First-principles data

When a recoiling C atom in SiC [F-43m] (bonded to 4 Si, 184-atom cell at 0 K, kicked along [-0.2 -1 -0.57], 29° from pointing at a bonded neighbour, on a line that passes 0.9 Å from the Si atom 1.6 Å ahead, one trajectory after a recoil of 35.7 eV) is calculated with r2SCAN molecular dynamics, the time of the highest potential energy is 46.8 fs, the distance of the struck atom from its site (at the highest potential energy) is 2.59 Å, the closest C-C approach in the cell is 1.20 Å, the closest C-Si approach in the cell is 1.23 Å and the closest Si-Si approach in the cell is 2.04 Å.